DFT results

When the initial uptake of tris(acetylacetonato)ruthenium with no inhibitor on bare cubic TaN(100), distorted versus amorphous Si3N4 with 4.3 NH2 and 4.3 NH per nm² (precursor at 10 Pa) is calculated with transition-state theory on optB88-vdW//r²SCAN+rVV10 (no better than guessing on published processes) (remark: r2SCAN+rVV10 missed its lab check on sticking probabilities; first steps on ideal surfaces, not a film's selectivity; one patch of a glass that a learned potential made; the slab has a lower form; this approach missed its lab check on selectivity; uptake on TaN(100) may be too high), the log10 of the uptake rate on TaN(100) over that on Si₃N₄ at 150 °C is 10.5, the log10 of the uptake rate on TaN(100) over that on Si₃N₄ at 250 °C is 10 and the log10 of the uptake rate on TaN(100) over that on Si₃N₄ at 350 °C is 9.6.
When the reaction [C8H17S]* + HfCl4 → Cl* + [C8H17S]HfCl3* at a full inhibitor layer of 1-octanethiol (bound by OctSH → C8H17S* + ½ H2; 6.1 per nm²), less one molecule per cell, on W (110), bare (1.48 nm² cell) is calculated with rev-vdW-DF2//r²SCAN+rVV10 (remark: not checked against measurements; the top may be a constrained point on the way into the layer), the ETS − E(separated reactants) is 1.27 eV.
We ran r²SCAN+rVV10 on the reaction Hf(MeCp)2Me2 → C14H19Hf* + H* (by C-H scission; Hf(MeCp)2Me2 = dimethylbis(methylcyclopentadienyl)hafnium) on Cu (111), bare (1.48 nm² cell) and found that its q_Bader of the reacting Cu atom at the transition state is 0.14 e, its q_Bader of the reacting C atom at the transition state is -0.41 e and its q_Bader of the reacting H atom at the transition state is -0.04 e.
When the reaction Ru(tmm)(CO)3 → C7H5O3Ru* + H* (by C-H scission; Ru(tmm)(CO)3 = tricarbonyl(trimethylenemethane)ruthenium) at a full inhibitor layer of butanal (bound by butanal → C4H7O* + ½ H2; 5.4 per nm²) on Pt (111), bare (1.67 nm² cell) is calculated with r²SCAN+rVV10 (remark: an unconfirmed saddle; the inhibitors move aside, over an unknown barrier; the reference layer relaxed to a lower form), the TS bond length of the reacting C–H pair is 1.58 angstrom, the TS bond length of the reacting H–Pt pair is 2.49 angstrom and the TS bond length of the reacting C–Pt pair is 2.08 angstrom.
When the reaction O-H* + Hf(MeCp)2Me(OMe) → O-Hf(MeCp)2(OMe)* + CH4 (Hf(MeCp)2Me(OMe) = methoxo(methyl)bis(methylcyclopentadienyl)hafnium) on amorphous InGaZnO₄ with 6.9×10¹⁴ OH/cm² (1.16 nm² cell, gas at 10 Pa) is calculated with transition-state theory on optB88-vdW//r²SCAN+rVV10 (remark: r2SCAN+rVV10 missed its lab check on sticking probabilities; one patch of a glass that a learned potential made; the slab has a lower form), the log10 of the forward rate constant from the adsorbed state (s⁻¹) at 250 °C is 8.3.
We ran transition-state theory on r²SCAN+rVV10 on the reaction Mo(MeCp)(CO)2(NO) → Mo(MeCp)(CO)(NO)* + CO (Mo(MeCp)(CO)2(NO) = dicarbonyl(methylcyclopentadienyl)(nitrosyl)molybdenum) on amorphous Ta2O5 with 4.7 OH per nm² (1.27 nm² cell, gas at 10 Pa) (remark: this method missed its lab check on sticking probabilities; one patch of a glass that a learned potential made; other bonds change too; the slab has a lower form; with estimated vibrations) and found that its log10 of the first-order pre-exponential factor for reaction of the adsorbed species in s⁻¹ at 250 °C is 12.3 and its log10 of the forward rate constant from the adsorbed state (s⁻¹) at 250 °C is -0.9.
When the reaction O-H* + MoCl5 → O-MoCl4* + HCl at a full inhibitor layer of (dimethylamino)trimethylsilane (bound by SiMe3(NMe2) + H* → SiC3H9* + C2H7N; 3.1 per nm²), less one molecule per cell, on (1̄11) facet of monoclinic HfO₂ bearing 2.3 terminal and 2.3 bridging hydroxyl (OH) groups per square nanometer (1.31 nm² cell) is calculated with r²SCAN+rVV10 (remark: not checked against measurements; from a constrained structure, not a true saddle; the reference layer relaxed to a lower form), the ETS − E(separated reactants) is -0.93 eV, the ΔE‡ (from the adsorbed state) is 0.48 eV and the shift of the transition-state energy by the inhibitor, inhibited less uninhibited surface, each at its best site is 1.11 eV.
When MoCl5 adsorbed on a full inhibitor layer of (dimethylamino)dimethyl(octyl)silane (bound by SiMe2(nOct)(NMe2) → SiC12H28N* + ½ H2; 2.6 per nm²) on Mo (110), bare (1.54 nm² cell) is calculated with rev-vdW-DF2//r²SCAN+rVV10 (remark: not checked against measurements; the adsorbed precursor is ionized, so this holds only at about one per cell), the adsorption energy of the intact molecule, negative when bound is -2.00 eV.
When Mo(CO)6 adsorbed on dimerized Si(100)-(2×1) slab bearing one NH₂ per dimer along one side of the row and one H per dimer along the other (1.18 nm² cell) is calculated with transition-state theory on r²SCAN+rVV10 (remark: not checked against measurements), the common logarithm of k_des in s⁻¹ for the molecularly adsorbed species leaving intact at 150 °C is 12.4.
We ran transition-state theory on optB88-vdW//r²SCAN+rVV10 on the reaction Ru(EtCp)* + H2 → RuH(EtCp)* + H* (with that H on an atom that held the fragment) on TiN(111), with a full layer of O in the places of the next N, and H on one O in three, carrying the product of O-H* + Ru(EtCp)(NC4H4) → O-Ru(EtCp)* + pyrrole (0.93 nm² cell, gas at 10 Pa) (remark: not checked against measurements; the precursor's own reaction is doubtful) and found that its Arrhenius activation energy at 250 °C, relative to the adsorbed state is 0.68 eV, its log10 of the forward rate constant from the adsorbed state (s⁻¹) at 250 °C is 4.8 and its log10 of the forward rate per site in s⁻¹ at 250 °C, ignoring the reverse reaction is -2.8.
We ran rev-vdW-DF2//r²SCAN+rVV10 on MoCl5 adsorbed on (2×2) oxygen-covered Ru(0001) surface (¼ ML in threefold hcp sites) (1.01 nm² cell) (remark: not checked against measurements) and found that its adsorption energy of the intact molecule, negative when bound is -3.58 eV.
When the reaction O-H* + Hf(MeCp)2Me(OMe) → O-Hf(MeCp)2Me* + MeOH (Hf(MeCp)2Me(OMe) = methoxo(methyl)bis(methylcyclopentadienyl)hafnium) on 4H-SiC(0001) surface with one OH group bonded to each topmost Si (0.98 nm² cell) is calculated with rev-vdW-DF2//r²SCAN+rVV10 (remark: not checked against measurements; on the hexagonally stacked one of this polytype's two terraces; the gaseous product is hardly bound there), the reaction energy from the separated reactants to the adsorbed products is 0.92 eV.
When the reaction O-H* + Cu(dmap)2 → O-Cu(dmap)* + Hdmap (Cu(dmap)2 = bis(1-dimethylamino-2-propoxo)copper) on SiOCH model surface of methylated a-SiO₂ (2.8 Si-CH₃/nm², 1.4 OH/nm²) (1.45 nm² cell, gas at 10 Pa) is calculated with transition-state theory on r²SCAN+rVV10 (remark: this method missed its lab check on sticking probabilities; one patch of a glass that a learned potential made; the slab may have a lower form), the base-10 logarithm of the per-site net rate in s⁻¹ at 150 °C, assuming no competing reactions is 2.7, the base-10 logarithm of the per-site net rate in s⁻¹ at 250 °C, assuming no competing reactions is 3.4, the base-10 logarithm of the per-site net rate in s⁻¹ at 350 °C, assuming no competing reactions is 3.5 and the base-10 logarithm of the per-site net rate in s⁻¹ at 450 °C, assuming no competing reactions is 3.2.
We ran r²SCAN+rVV10 on RuO4 adsorbed on bare TiC(100) surface (1.21 nm² cell) (remark: a structure isn't fully relaxed) and found that its d_min(Ru_molecule–C_surface) is 1.81 angstrom, its d_min(O_molecule–Ti_surface) is 1.85 angstrom, its adsorption-induced elongation of the molecule's longest-stretched Ru-O bond is 13 % and its net molecular charge in the adsorbed state (Bader partitioning) is -2.00 e.
We ran optB88-vdW//r²SCAN+rVV10 on the reaction O-[C4H12NSi]* + Ru(EtCp)2 → O-Ru(EtCp)* + [C4H12NSi]EtCp (Ru(EtCp)2 = bis(ethylcyclopentadienyl)ruthenium) at a full inhibitor layer of bis(dimethylamino)dimethylsilane (bound by SiMe2(NMe2)2 + H* → SiC4H12N* + C2H7N; 2.0 per nm²), less one molecule per cell, on amorphous MoO3 with 4.1 OH per nm² (a model of molybdenum's native oxide) (1.46 nm² cell) (remark: not checked against measurements; one patch of a glass that a learned potential made) and found that its reaction energy from the separated reactants to the adsorbed products is 1.27 eV and its net reaction energy with reactants and products at infinite separation is 2.60 eV.
When the reaction Hf(NMe2)4 → Hf(NMe2)3* + NMe2* (Hf(NMe2)4 = tetrakis(dimethylamido)hafnium) at a full inhibitor layer of butanethiol (bound by BuSH → C4H9S* + ½ H2; 6.5 per nm²) on bare NiAl(110) surface (0.92 nm² cell, gas at 10 Pa) is calculated with transition-state theory on r²SCAN+rVV10 (remark: not checked against measurements; a surface atom is drawn up, over an unknown barrier; an inhibitor lifts off the surface, over an unknown barrier; an unconfirmed saddle; crowded by its periodic images; includes a rearrangement of the surface; with estimated vibrations), the log10 of the first-order pre-exponential factor for reaction of the adsorbed species in s⁻¹ at 250 °C is 8.5 and the log10 of the forward rate constant from the adsorbed state (s⁻¹) at 250 °C is -13.8.
We ran r²SCAN+rVV10 on the reaction C4H10O3P* + H2O → BuPO3H2 + OH* at a full inhibitor layer of butylphosphonic acid (bound by BuPO3H2 + OH* → PC4H10O3* + H2O; 1.4 per nm²) on amorphous WO₃ slab with a surface OH density of 4.1 per nm², modeling the native oxide on tungsten (1.46 nm² cell) (remark: this method missed its lab check on layers' densities and losses; an approximate top, which may be no true saddle; an unconfirmed saddle; one patch of a glass that a learned potential made) and found that its ΔE‡ (from the adsorbed state) is 1.86 eV and its ETS − E(separated reactants) is 1.21 eV.
When the reaction Ru(C5H5)Et(CO)* + H2 → RuH(C5H5)(CO)* + C2H6 on AlN(0001), with NH2 on three in four of the top Al atoms and NH3 on the rest, carrying the product of RuCpEt(CO)2 → Ru(C5H5)Et(CO)* + CO (1.00 nm² cell) is calculated with ωB97M-V//r²SCAN+rVV10 (remark: not checked against measurements; other bonds change too; the gaseous product is hardly bound there; the polar slab has an unscreened field; the precursor's own reaction is doubtful), the reaction energy from the separated reactants to the adsorbed products is -0.69 eV.
When the reaction Hf(NMe2)4 → C8H23HfN4* + H* (by C-H scission, on the surface's metal atoms; Hf(NMe2)4 = tetrakis(dimethylamido)hafnium) at a full inhibitor layer of aniline (bound by aniline → C6H6N* + ½ H2; 3.9 per nm²) on bare cubic TaN(100), distorted (1.54 nm² cell, gas at 10 Pa) is calculated with transition-state theory on r²SCAN+rVV10 (remark: not checked against measurements; a product has no bond to the surface, and might desorb; from a constrained structure, not a true saddle; its electronic state is in doubt; the ideal slab's distortion is peculiar to this cell; with estimated vibrations), the log10 kr (reverse reaction, kr in s⁻¹) at 250 °C is -6.3.
When the reaction O-H* + SiMe2(NMe2)2 → O-SiMe2(NMe2)* + HNMe2 (SiMe2(NMe2)2 = bis(dimethylamino)dimethylsilane) on amorphous Al₂O₃ with 7.2×10¹⁴ OH/cm² (1.11 nm² cell, gas at 10 Pa) is calculated with transition-state theory on optB88-vdW//r²SCAN+rVV10 (remark: r2SCAN+rVV10 missed its lab check on sticking probabilities; one patch of a glass that a learned potential made; the slab has a lower form), the log10 kr (reverse reaction, kr in s⁻¹) at 250 °C is 3.0.
We ran transition-state theory on r²SCAN+rVV10 on H2 adsorbed on a full inhibitor layer of butyltrihydroxysilane (bound by Si(nBu)(OH)3 + NH2* → SiC4H11O3* + NH3; 3.4 per nm²) on amorphous Si₃N₄ with 4.3×10¹⁴ cm⁻² NH₂ and 4.3×10¹⁴ cm⁻² NH (1.16 nm² cell, gas at 10 Pa) (remark: this method missed its lab check on layers' densities and losses; one patch of a glass that a learned potential made; the slab has a lower form) and found that its base-10 logarithm of the equilibrium fractional coverage of the intact adsorbate at 250 °C, without reactions is -8.7.
We ran rev-vdW-DF2//r²SCAN+rVV10 on the reaction [C5H5N]* + Ru(tmm)(CO)3 → [C5H5N]Ru(tmm)(CO)2* + CO (Ru(tmm)(CO)3 = tricarbonyl(trimethylenemethane)ruthenium) at a full inhibitor layer of pyridine (bound by pyridine → pyridine*; 1.9 per nm²), less one molecule per cell, on disordered RuO2 layer on Ru(0001), with 3.8 OH per nm² (a model of ruthenium's native oxide) (1.57 nm² cell) (remark: not checked against measurements; a product has no bond to the surface, and might desorb; its electronic state is in doubt; one patch of a glass that a learned potential made; other bonds change too) and found that its reaction energy from the separated reactants to the adsorbed products is 0.36 eV and its net reaction energy with reactants and products at infinite separation is 1.33 eV.
We ran transition-state theory on r²SCAN+rVV10 on the reaction O-H* + MoCl5 → O-MoCl4* + HCl on OH/H-terminated Si₀.₅Ge₀.₅(100) (Si-OH and Ge-H on every dimer, alternating from side to side along the row) (1.22 nm² cell, gas at 10 Pa) (remark: not checked against measurements; one random arrangement of the alloy) and found that its Arrhenius activation energy for desorption of the gaseous product at 250 °C is 0.28 eV, its log10 of the pre-exponential factor for product desorption in s⁻¹ at 250 °C is 15.5 and its log10[k_des(product) (s⁻¹)] at 250 °C is 12.9.
When the reaction Mo(C6H6)2 → Mo(C6H6)* + C6H6 on amorphous TiO₂ with 4.1×10¹⁴ OH/cm² (1.46 nm² cell, gas at 10 Pa) is calculated with transition-state theory on r²SCAN+rVV10 (remark: this method missed its lab check on sticking probabilities; a lower path may exist; a spin crossing wasn't calculated; a structure isn't fully relaxed; an electron probably moves on adsorption; one patch of a glass that a learned potential made; the adsorbed molecule is an ion; the saddle covers only part of the step; the saddle may be that of another motion), the base-10 logarithm of the per-site net rate in s⁻¹ at 150 °C, assuming no competing reactions is 0.5, the base-10 logarithm of the per-site net rate in s⁻¹ at 250 °C, assuming no competing reactions is 1.8, the base-10 logarithm of the per-site net rate in s⁻¹ at 350 °C, assuming no competing reactions is 1.6 and the base-10 logarithm of the per-site net rate in s⁻¹ at 450 °C, assuming no competing reactions is 1.5.